First-principles data

Within HSE06 on r²SCAN geometries, an O atom (bonded to 2 In and 2 Ga at 1.82 to 2.62 Å) in InGaZnO$_4$ (amorphous, quench rate = 270 K/ps) (pristine structure from quench run 2) (remark: such values missed their lab check; a learned potential made the glass) is found to have a nuclear quadrupole coupling constant C_Q of ¹⁷O of 4.61 MHz.
An O atom (bonded to 2 Ga and 1 Zn; 3.11 Å from the defect) at interstitial H (charge -1; as H on metal; nearest metals Ga at 1.6 Å, Zn at 2.4 Å, Ga at 3.0 Å, Ga at 3.2 Å and Zn at 3.3 Å) in a-Ga-Zn-O (cation ratio Ga:Zn = 1:1) was studied in DFT (r2SCAN) (remark: such values missed their lab check; a learned potential made the glass; usually not the lowest form at this charge), where its nuclear quadrupole coupling constant C_Q of ¹⁷O equals 5.68 MHz and its EFG asymmetry parameter η equals 0.45.
Within r²SCAN with semicore states, an O atom (bonded to 2 In, 1 Ga and 1 Zn at 1.88 to 2.26 Å) in In-Ga-Zn oxide (amorphous, 2:2:1 metal atomic ratio) (pristine structure from quench run 2) (remark: such values missed their lab check; a learned potential made the glass) is found to have a nuclear quadrupole coupling constant C_Q of ¹⁷O of -2.23 MHz.
Within HSE06 on r²SCAN geometries, an O atom (neighbours Ga at 1.83 Å (which has 4 O), Ga at 1.87 Å (4 O), Zn at 1.95 Å (3 O); 3.08 Å from the defect) at interstitial H (charge -1; as H on metal; nearest metals Zn at 1.7 Å, Zn at 1.7 Å, Ga at 2.8 Å, Ga at 3.0 Å and Ga at 3.4 Å) in In-Ga-Zn oxide (amorphous, 1:3:2 metal atomic ratio) (remark: such values missed their lab check; a learned potential made the glass; usually not the lowest form at this charge; the sign means little, as η is near 1) is found to have a nuclear quadrupole coupling constant C_Q of ¹⁷O of 5.67 MHz and an EFG asymmetry parameter η of 0.94.
An O atom (bonded to 3 In and 1 Zn; 2.98 Å from the defect) at an O vacancy (charge 0; the missing O was bonded to 4 In; nearest metals In at 2.2 Å, In at 2.2 Å, In at 2.4 Å, In at 2.4 Å and In at 3.1 Å) in In-Ga-Zn oxide (amorphous, 4:2:3 metal atomic ratio) was studied in HSE06 on r²SCAN geometries (remark: such values missed their lab check; a learned potential made the glass), where its nuclear quadrupole coupling constant C_Q of ¹⁷O equals 3.56 MHz.
Within DFT (r2SCAN), an O atom (bonded to 2 In, 1 Ga and 1 Zn; 3.89 Å from the defect) at an O vacancy holding one H (charge +1; as H on metal; the missing O was bonded to 3 In and 1 Ga; nearest metals In at 1.9 Å, In at 2.2 Å, In at 2.6 Å, Ga at 2.7 Å and In at 3.8 Å) in In-Ga-Zn oxide (amorphous, 3:2:1 metal atomic ratio) (remark: such values missed their lab check; a learned potential made the glass) is found to have a nuclear quadrupole coupling constant C_Q of ¹⁷O of -2.73 MHz and an EFG asymmetry parameter η of 0.57.
An O atom (bonded to 1 In and 3 Zn at 1.99 to 2.15 Å) in amorphous In-Ga-Zn oxide (In:Ga:Zn = 1:1:4) (defect-free, quenched sample 1) was studied in DFT (r2SCAN) (remark: such values missed their lab check; a learned potential made the glass; the sign means little, as η is near 1), where its nuclear quadrupole coupling constant C_Q of ¹⁷O equals -1.81 MHz and its EFG asymmetry parameter η equals 0.96.
An O atom (bonded to 1 In and 3 Zn; 3.04 Å from the defect) at interstitial H (charge -1; as H on metal; nearest metals In at 1.9 Å, In at 2.0 Å, Zn at 3.1 Å, Zn at 3.2 Å and In at 3.3 Å) in In-Ga-Zn oxide (amorphous, 2:1:2 metal atomic ratio) was studied in LAK on r²SCAN geometries (remark: such values missed their lab check; a learned potential made the glass; the structure isn't a minimum in HSE06; usually not the lowest form at this charge), where its nuclear quadrupole coupling constant C_Q of ¹⁷O equals 0.95 MHz.
Within DFT (r2SCAN), an O atom (bonded to 3 Ga; 3.82 Å from the defect) at interstitial H (charge +1; as a hydroxyl; nearest metals Ga at 2.5 Å, Ga at 2.6 Å, Ga at 2.9 Å, Ga at 3.0 Å and Ga at 3.3 Å) in Ga$_2$O$_3$ (amorphous) (remark: such values missed their lab check; a learned potential made the glass) is found to have a nuclear quadrupole coupling constant C_Q of ¹⁷O of 5.55 MHz and an EFG asymmetry parameter η of 0.49.
An O atom (bonded to 1 In, 1 Ga and 2 Zn; 3.31 Å from the defect) at interstitial H (charge -1; as H on metal; nearest metals In at 1.8 Å, In at 1.9 Å, Zn at 2.2 Å, Zn at 2.9 Å and Zn at 3.2 Å) in In-Ga-Zn oxide (amorphous, 1:1:2 metal atomic ratio) was studied in DFT (r2SCAN) (remark: such values missed their lab check; a learned potential made the glass; usually not the lowest form at this charge; includes a lasting rearrangement of the glass; the sign means little, as η is near 1), where its nuclear quadrupole coupling constant C_Q of ¹⁷O equals -2.91 MHz and its EFG asymmetry parameter η equals 0.93.
An O atom (bonded to 3 Ga; 3.36 Å from the defect) at an O vacancy holding one H (charge -1; as H on metal; the missing O was bonded to 1 In and 2 Ga; nearest metals Ga at 1.5 Å, In at 1.6 Å, Ga at 2.3 Å, Ga at 3.3 Å and Zn at 3.6 Å) in In-Ga-Zn oxide (amorphous, 1:4:1 metal atomic ratio) was studied in LAK on r²SCAN geometries (remark: such values missed their lab check; a learned potential made the glass; metals trap two of the electrons, and in HSE06 such forms are almost never as stable as charge +1), where its nuclear quadrupole coupling constant C_Q of ¹⁷O equals 5.21 MHz.
Within HSE06 on r²SCAN geometries, an O atom (bonded to 1 In, 1 Ga and 2 Zn at 1.83 to 2.17 Å) in amorphous In-Ga-Zn oxide (In:Ga:Zn = 4:1:1) (defect-free, quenched sample 2) (remark: such values missed their lab check; a learned potential made the glass) is found to have a nuclear quadrupole coupling constant C_Q of ¹⁷O of -2.59 MHz.
Within HSE06 on r²SCAN geometries, an O atom (bonded to 2 In and 2 Zn; 3.18 Å from the defect) at an O vacancy holding one H (charge -1; as H on metal; the missing O was bonded to 3 In and 1 Zn; nearest metals Zn at 1.7 Å, In at 2.1 Å, In at 2.4 Å, In at 2.5 Å and In at 3.5 Å) in amorphous In-Ga-Zn oxide (In:Ga:Zn = 3:1:2) (remark: such values missed their lab check; a learned potential made the glass; it may ionize in a larger cell; metals trap two of the electrons, and in HSE06 such forms are almost never as stable as charge +1; the sign means little, as η is near 1) is found to have a nuclear quadrupole coupling constant C_Q of ¹⁷O of 1.63 MHz.
An O atom (neighbours In at 2.08 Å (which has 5 O), In at 2.13 Å (5 O), In at 2.38 Å (6 O), In at 2.64 Å (6 O); 3.89 Å from the defect) at an O vacancy (charge 0; the missing O was bonded to 4 In; nearest metals In at 1.8 Å, In at 2.2 Å, In at 2.9 Å, In at 3.0 Å and In at 3.1 Å) in In$_2$O$_3$ (amorphous) was studied in LAK on r²SCAN geometries (remark: such values missed their lab check; a learned potential made the glass; it may ionize in a larger cell; includes a lasting rearrangement of the glass; the sign means little, as η is near 1), where its nuclear quadrupole coupling constant C_Q of ¹⁷O equals -3.95 MHz and its EFG asymmetry parameter η equals 0.90.
An O atom (bonded to 2 In and 2 Ga; 3.15 Å from the defect) at interstitial H (charge +1; as a hydroxyl; nearest metals Ga at 2.4 Å, Ga at 2.5 Å, In at 2.6 Å, In at 2.9 Å and In at 3.1 Å) in a-In-Ga-O (cation ratio In:Ga = 1:2) was studied in LAK on r²SCAN geometries (remark: such values missed their lab check; a learned potential made the glass), where its nuclear quadrupole coupling constant C_Q of ¹⁷O equals -2.87 MHz.
An O atom (bonded to 3 In and 1 Zn at 2.01 to 2.29 Å) in In-Ga-Zn oxide (amorphous, 5:1:6 metal atomic ratio) (pristine structure from quench run 2) was studied in DFT (r2SCAN) (remark: such values missed their lab check; a learned potential made the glass), where its nuclear quadrupole coupling constant C_Q of ¹⁷O equals 2.14 MHz and its EFG asymmetry parameter η equals 0.75.
An O atom (bonded to 2 In and 1 Ga; 3.52 Å from the defect) at an O vacancy holding one H (charge -1; as H on metal; the missing O was bonded to 3 In; nearest metals In at 1.7 Å, In at 1.9 Å, In at 2.4 Å, Ga at 3.4 Å and In at 3.4 Å) in a-In-Ga-O (cation ratio In:Ga = 1:1) was studied in LAK on r²SCAN geometries (remark: such values missed their lab check; a learned potential made the glass; metals trap two of the electrons, and in HSE06 such forms are almost never as stable as charge +1), where its nuclear quadrupole coupling constant C_Q of ¹⁷O equals 4.10 MHz.
Within HSE06 on r²SCAN geometries, an O atom (bonded to 2 Ga and 2 Zn; 2.91 Å from the defect) at interstitial H (charge -1; as a hydroxyl; nearest metals Ga at 2.4 Å, Zn at 2.4 Å, Ga at 2.7 Å, Ga at 2.9 Å and Ga at 2.9 Å) in a-Ga-Zn-O (cation ratio Ga:Zn = 2:1) (remark: such values missed their lab check; a learned potential made the glass; metals trap two of the electrons, and in HSE06 such forms are almost never as stable as charge +1; includes a lasting rearrangement of the glass) is found to have a nuclear quadrupole coupling constant C_Q of ¹⁷O of -3.70 MHz.
An O atom (bonded to 3 Ga; 3.42 Å from the defect) at an O vacancy holding two H (charge +2; as one H on metal and a hydroxyl; the missing O was bonded to 1 In, 2 Ga and 1 Zn; nearest metals Ga at 1.7 Å, Ga at 2.2 Å, In at 2.4 Å, Zn at 2.5 Å and Zn at 3.6 Å) in amorphous In-Ga-Zn oxide (In:Ga:Zn = 1:2:1) was studied in HSE06 on r²SCAN geometries (remark: such values missed their lab check; a learned potential made the glass), where its nuclear quadrupole coupling constant C_Q of ¹⁷O equals 6.19 MHz.
An O atom (bonded to 2 In and 2 Zn at 1.95 to 2.08 Å) in a-In-Zn-O (cation ratio In:Zn = 1:3) (pristine structure from quench run 3) was studied in HSE06 on r²SCAN geometries (remark: such values missed their lab check; a learned potential made the glass), where its nuclear quadrupole coupling constant C_Q of ¹⁷O equals 3.75 MHz.
An O atom (bonded to 2 In and 1 Ga; 3.94 Å from the defect) at an O vacancy holding one H (charge -1; as H on metal; the missing O was bonded to 3 In; nearest metals In at 2.1 Å, In at 2.2 Å, In at 2.3 Å, In at 2.6 Å and In at 3.6 Å) in amorphous In-Ga-Zn oxide (In:Ga:Zn = 10:1:1) was studied in LAK on r²SCAN geometries (remark: such values missed their lab check; a learned potential made the glass; it may ionize in a larger cell; metals trap two of the electrons, and in HSE06 such forms are almost never as stable as charge +1), where its nuclear quadrupole coupling constant C_Q of ¹⁷O equals 4.62 MHz.
Within HSE06 on r²SCAN geometries, an O atom (bonded to 2 In and 1 Ga; 2.89 Å from the defect) (the lower in coupling of 2 such) at an O vacancy holding one H (charge -1; as H on metal; the missing O was bonded to 1 In and 2 Ga; nearest metals Ga at 1.8 Å, In at 2.0 Å, Ga at 2.7 Å, Ga at 3.0 Å and Ga at 3.5 Å) in a-In-Ga-O (cation ratio In:Ga = 3:1) (remark: such values missed their lab check; a learned potential made the glass; it may ionize in a larger cell; metals trap two of the electrons, and in HSE06 such forms are almost never as stable as charge +1) is found to have a nuclear quadrupole coupling constant C_Q of ¹⁷O of -5.30 MHz.
Within LAK on r²SCAN geometries, an O atom (bonded to 2 In and 1 Zn; 3.32 Å from the defect) at an O vacancy (charge +2; the missing O was bonded to 1 Ga and 2 Zn; nearest metals Zn at 2.4 Å, Ga at 2.5 Å, Zn at 2.7 Å, Zn at 3.0 Å and Zn at 3.4 Å) in amorphous In-Ga-Zn oxide (In:Ga:Zn = 5:1:3) (remark: such values missed their lab check; a learned potential made the glass; includes a lasting rearrangement of the glass) is found to have a nuclear quadrupole coupling constant C_Q of ¹⁷O of 5.16 MHz.
An O atom (bonded to 1 In and 3 Zn; 2.40 Å from the defect) at interstitial H (charge -1; as H on metal; nearest metals Zn at 1.6 Å, Zn at 1.9 Å, Zn at 2.1 Å, Zn at 2.3 Å and Zn at 3.0 Å) in In-Ga-Zn oxide (amorphous, 2:1:3 metal atomic ratio) was studied in DFT (r2SCAN) (remark: such values missed their lab check; a learned potential made the glass; usually not the lowest form at this charge), where its nuclear quadrupole coupling constant C_Q of ¹⁷O equals -2.72 MHz and its EFG asymmetry parameter η equals 0.32.